Simulation summary

Formula, Method, Average distance between Y and its 7 nearest neighbours [Å]
M'-yttrium tantalate, DFT (PBEsol), 2.334